Simulation summary

caesium manganese bromide (P6₃/mmc) | r2SCAN+U | density ρ: 4.21 g/cc | decomposition energy (negative if stable): -32 meV atom⁻¹ [experiment: density = 4.34 g/cm³ (CsNiCl3 type, X-ray density)]
AgCl₆FeRb₂ (I4/mmm) | r2SCAN+U+rVV10 | volume per atom: 25.5 Å³/atom
GaLa₂O₆Sc (P2₁/c) | HSE06 | computed VBM–CBM gap: 6.15 eV
KS₂Y (R-3m) | HSE06 | computed minimum direct energy gap: 4.11 eV | density ρ: 3.08 g/cc | decomposition energy (negative if stable): -197 meV atom⁻¹
Mn₂O₆SmTb (P2₁/m) | HSE06 (remark: 4f levels left out) | lowering of the HSE06 energy gap when all spins are set parallel: 0.83 eV | HSE06 band gap in the ferromagnetic state: 1.75 eV
3R-Fe₂Ga₂S₅ | HSE06 | computed VBM–CBM gap: 1.78 eV
CrF₆InRb₂ (Fm-3m) | r2SCAN+U | density ρ: 4.19 g/cc
FeInO₆Zn₃ (R3m) | r2SCAN+U | density ρ: 5.90 g/cc | decomposition energy (negative if stable): 20 meV atom⁻¹